Calculated properties

We ran DFT (r2SCAN) on a (1 0 0)-oriented surface of Co2Ir3Ru2 [C2/m, monoclinic] (film thickness 8.7 Å) and found that its work function Φ is 4.78 eV.